Calculated properties

- cubic In2O3, Mg-N pair (Mg_In–N_O), charge +2, spin 1, on the In site with 6 O at a mean 2.19 Å, about C1 symmetry, nucleus: In with 5 O at 2.07 to 2.19 Å, 3.07 Å from the atom with the most spin: HSE06 e²Qq/h of ¹¹⁵In -118 MHz, EFG asymmetry parameter η 0.60, net unpaired spin inside the atomic Voronoi polyhedron 0.001 electrons, s-orbital spin population in the atom's PAW sphere -0.001 electrons, l = 1 component of the spin population in the atom's PAW sphere -0.001 electrons